Simulation summary

| crystal | space group | system | method | formation energy per atom [eV atom⁻¹] |
|---|---|---|---|---|
| Sn3AuLi2Sr3 | R32, rhombohedral | - | PET-OMAD-S (machine-learned potential) | -0.60 |
| divanadium pentoxide | C2/m, monoclinic | nanosheet, 1 layer | r2SCAN+D3(BJ) | -2.36 |